Calculated properties

derived from a search for surface states (r2SCAN) gives AgHg2BS4 [Pmn21] (remark: may differ on a face or cut of like energy) a semi-local surface gap normalised to the bulk value, Eg,surf/Eg,bulk of 100 %.
derived from a search for surface states (r2SCAN+rVV10) gives orthorhombic PoO(TeO3) [Ima2, #46] (remark: may differ on a face or cut of like energy) a semi-local surface gap normalised to the bulk value, Eg,surf/Eg,bulk of 87 %.
derived from a search for surface states (r2SCAN) gives SrBe2P2 [I4/mmm] a semi-local surface gap normalised to the bulk value, Eg,surf/Eg,bulk of 98 %.
derived from a search for surface states (r2SCAN) gives 2H-SiC [P63mc] a semi-local surface gap normalised to the bulk value, Eg,surf/Eg,bulk of 69 %.
derived from a search for surface states (r2SCAN) gives tetragonal CdZnSi2As4 [I-4, #82] (remark: may differ on a face or cut of like energy) a semi-local surface gap normalised to the bulk value, Eg,surf/Eg,bulk of 60 %.
derived from a search for surface states (r2SCAN+rVV10) gives defect chalcopyrite CdAl2Te4 [I-4, #82] (remark: may differ on a face or cut of like energy) a semi-local surface gap normalised to the bulk value, Eg,surf/Eg,bulk of 70 %.
derived from a search for surface states (r2SCAN+rVV10) predicts that monoclinic In3Ga3As2Se6 [Pm, #6] has a semi-local surface gap normalised to the bulk value, Eg,surf/Eg,bulk of 5 %.
derived from a search for surface states (r2SCAN+rVV10) gives orthorhombic ZnBe2S3 [Imm2, #44] (remark: may differ on a face or cut of like energy) a semi-local surface gap normalised to the bulk value, Eg,surf/Eg,bulk of 93 %.